Compound	Case	Theory	Remark	Result
N_O with an additional F near the a-SiO2/a-InGaZnO4 interface, model 2	3.5 Å into the a-InGaZnO4 from interface 1	r2SCAN meta-GGA	one site in one model; its depth differs with its charge; not checked against measurements	E_bind of F (isolated-atom reference, positive = stable against loss of the atom), same charge -1 with and without the atom 2.77 eV; binding energy of F relative to a free F atom (positive if bound), Fermi level at the CBM of amorphous InGaZnO4 3.73 eV
arsenic vacancy with an added fluorine atom near the interface of Al2O3 deposited on cation-terminated In0.5Ga0.5As(001)	4.9 Å below interface 1 on the In0.5Ga0.5As side, top Al2O3/cation-terminated In0.5Ga0.5As(001) interface	r2SCAN meta-GGA	one site in one model; includes a wider rearrangement of the stack; not checked against measurements	E_bind of F (isolated-atom reference, positive = stable against loss of the atom), same charge +2 with and without the atom 5.71 eV; E_bind of F (isolated-atom reference, positive = stable against loss of the atom), same charge +1 with and without the atom 4.59 eV; E_bind of F (isolated-atom reference, positive = stable against loss of the atom), same charge 0 with and without the atom 5.21 eV; energy released on binding a free F atom when EF lies at the top of the In0.5Ga0.5As valence band 4.99 eV; BE w.r.t. free F atom (positive = bound, midgap EF in In0.5Ga0.5As) 4.89 eV; F binding energy Eb (free-atom reference, positive if bound, EF at the In0.5Ga0.5As CBM) 4.86 eV
an O vacancy with added F near the interface of amorphous HfO2 on amorphous Al2O3	0.9 Å into the amorphous HfO2 from interface 1	HISS	one site in one model; a nearby site is lower; a lower state of another sort isn't counted; not checked against measurements	E_bind of F (isolated-atom reference, positive = stable against loss of the atom), same charge +1 with and without the atom 7.43 eV
interfacial N dangling bond backed by three Ga, with F added, in SiO2 on the polar faces of Al0.25Ga0.75N	1.1 Å deep in Al0.25Ga0.75N, interface 2, N-face (000-1) Al0.25Ga0.75N/SiO2	HSE06 hybrid DFT	one site in one model; the defect moves or rebonds away from this site; the site was built around H, so may be tight; a lower structure may be missing; the passivant also bonds to other atoms; not checked against measurements	E_bind of F (isolated-atom reference, positive = stable against loss of the atom), same charge +1 with and without the atom -0.53 eV
an O vacancy with added F near the interface of amorphous La2O3 on amorphous SiO2	1.8 Å into the amorphous La2O3 from interface 1	HSE06 hybrid DFT	one site in one model; a nearby site is lower; a lower state of another sort isn't counted; includes a wider rearrangement of the stack; not checked against measurements	E_bind of F (isolated-atom reference, positive = stable against loss of the atom), same charge +1 with and without the atom 7.28 eV
N vacancy plus F close to the interface between HfO2 and the (0001) face of GaN	1.5 Å deep in GaN, interface 1, Ga-face (0001) GaN/HfO2	HSE06 hybrid DFT	one site in one model; the defect moves or rebonds away from this site; includes a wider rearrangement of the stack; not checked against measurements	E_bind of F (isolated-atom reference, positive = stable against loss of the atom), same charge +2 with and without the atom 4.17 eV; E_bind of F (isolated-atom reference, positive = stable against loss of the atom), same charge +1 with and without the atom 2.71 eV; energy released on binding a free F atom when EF lies at the top of the GaN valence band 2.28 eV; BE w.r.t. free F atom (positive = bound, midgap EF in GaN) 3.88 eV
an O vacancy with added F near the interface of HfO2 on Si(001)	2.7 Å into the amorphous HfO2 from interface 1, the upper (001) face of Si against HfO2	HISS	one site in one model; a nearby site is lower; a lower state of another sort isn't counted; not checked against measurements	E_bind of F (isolated-atom reference, positive = stable against loss of the atom), same charge +1 with and without the atom 6.96 eV
nitrogen substituting for oxygen together with added fluorine near the amorphous HfO2/amorphous In2O3 interface	5.5 Å into the a-In2O3 from interface 1	HSE06 hybrid DFT	one site in one model; includes a wider rearrangement of the stack; a lower state of another sort isn't counted; an unsure charge correction; not checked against measurements	binding energy of F relative to a free F atom (positive if bound), Fermi level at the CBM of amorphous In2O3 3.60 eV
nitrogen dangling bond with two Al neighbours and one Ga neighbour plus an added F atom, near the interface of Si3N4 grown on the polar faces of Al0.25Ga0.75N	1.0 Å deep in Al0.25Ga0.75N, interface 2, N-face (000-1) Al0.25Ga0.75N/Si3N4	r2SCAN meta-GGA	one site in one model; the site was built around H, so may be tight; a lower structure may be missing; the passivant doesn't stay bonded at the defect; the defect moves or rebonds away from this site; its depth differs with its charge; not checked against measurements	E_bind of F (isolated-atom reference, positive = stable against loss of the atom), same charge -1 with and without the atom 3.19 eV; BE w.r.t. free F atom (positive = bound, midgap EF in Al0.25Ga0.75N) 3.19 eV; F binding energy Eb (free-atom reference, positive if bound, EF at the Al0.25Ga0.75N CBM) 4.52 eV
O dangling bond (backed by one Si) with added F near the interface of SiO2 on Si(001) (model 2)	3.8 Å into the a-SiO2 from interface 2	HSE06 hybrid DFT	one site in one model; the site was built around H, so may be tight; a lower structure may be missing; a nearby site is lower; a lower state of another sort isn't counted; not checked against measurements	E_bind of F (isolated-atom reference, positive = stable against loss of the atom), same charge 0 with and without the atom 1.79 eV
tin substituting for gallium together with added fluorine near the amorphous HfO2/amorphous InGaZnO4 interface	2.9 Å into the a-InGaZnO4 from interface 1	HSE06 hybrid DFT	one site in one model; its depth differs with its charge; not checked against measurements	F binding energy with EF at the valence band edge of a-InGaZnO4 (free-atom reference, positive = bound) 1.33 eV; Eb(F) at EF = midgap of a-InGaZnO4 (vs. free F atom, Eb > 0 means bound) 2.64 eV; binding energy of F relative to a free F atom (positive if bound), Fermi level at the CBM of amorphous InGaZnO4 3.95 eV
N vacancy plus F close to the interface between Al2O3 and the (0001) face of GaN	0.9 Å deep in GaN, interface 2, N-face (000-1) GaN/Al2O3	HSE06 hybrid DFT	one site in one model; a lower state of another sort isn't counted; not checked against measurements	energy released on binding a free F atom when EF lies at the top of the GaN valence band 5.40 eV
HfO2-on-SiO2 double layer on Si(110)	Si dangling bond (backed by three Si, a centre of the Pb family) with added F near the interface, 0.9 Å below the upper SiO2/Si(110) interface (interface 1), in the Si	r2SCAN meta-GGA	one site in one model; the site was built around H, so may be tight; a lower structure may be missing; not checked against measurements	E_bind of F (isolated-atom reference, positive = stable against loss of the atom), same charge 0 with and without the atom 5.10 eV; fluorine binding energy referenced to the free atom for a Fermi level at the silicon valence band edge (positive when bound) 5.02 eV; fluorine binding energy referenced to the free atom for a Fermi level in the middle of the silicon band gap (positive when bound) 5.10 eV; binding energy Eb with respect to a free F atom (EF at the Si CBM, Eb > 0 if bound) 5.10 eV
O-deficient site (V_O) with added F close to the a-Al2O3/a-SiO2 interface	0.5 Å into the a-SiO2 from interface 1	HISS	one site in one model; includes a wider rearrangement of the stack; not checked against measurements	E_bind of F (isolated-atom reference, positive = stable against loss of the atom), same charge +1 with and without the atom 7.40 eV; Eb(F) at EF = midgap of a-Al2O3 (vs. free F atom, Eb > 0 means bound) 6.28 eV; binding energy of F relative to a free F atom (positive if bound), Fermi level at the CBM of amorphous Al2O3 5.97 eV
interfacial N dangling bond backed by three Ga, with F added, in SiO2 on the polar faces of GaN	1.0 Å deep in GaN, interface 2, N-face (000-1) GaN/SiO2	HSE06 hybrid DFT	one site in one model; the site was built around H, so may be tight; a lower structure may be missing; the passivant doesn't stay bonded at the defect; the defect moves or rebonds away from this site; not checked against measurements	E_bind of F (isolated-atom reference, positive = stable against loss of the atom), same charge -1 with and without the atom 1.82 eV; F binding energy Eb (free-atom reference, positive if bound, EF at the GaN CBM) 2.81 eV
Si-site C complexed with F in the vicinity of the interface between SiO2 and basal-plane 4H-SiC	in the 4H-SiC, 5.8 Å away from interface 1 with SiO2, Si face (0001)	HSE06 hybrid DFT	one site in one model; not checked against measurements	E_bind of F (isolated-atom reference, positive = stable against loss of the atom), same charge +1 with and without the atom 1.44 eV; E_bind of F (isolated-atom reference, positive = stable against loss of the atom), same charge 0 with and without the atom -0.66 eV; fluorine binding energy referenced to the isolated atom (Fermi energy at the center of the 4H-SiC bandgap, positive if favorable) -0.32 eV; E_bind(F) (isolated-atom reference, exothermic positive, EF = E_CBM of 4H-SiC) 0.88 eV
a regular Si-Si bond with added F near the interface of SiO2 on Si0.75Ge0.25(001) strained to Si	1.5 Å into the Si0.75Ge0.25 from interface 1	HSE06 hybrid DFT	one site in one model; the passivant doesn't stay bonded at the defect; the defect moves or rebonds away from this site; not checked against measurements	energy released on binding a free F atom when EF lies at the top of the Si0.75Ge0.25 valence band 4.37 eV
As vacancy with added F near the interface of Al2O3 on GaAs(001) terminated by arsenic	0.7 Å beneath the top (001) surface of GaAs, As-terminated, in contact with Al2O3, interface 1	HSE06 hybrid DFT	one site in one model; includes a wider rearrangement of the stack; the defect moves or rebonds away from this site; its depth differs with its charge; not checked against measurements	BE w.r.t. free F atom (positive = bound, midgap EF in GaAs) 6.29 eV; F binding energy Eb (free-atom reference, positive if bound, EF at the GaAs CBM) 5.66 eV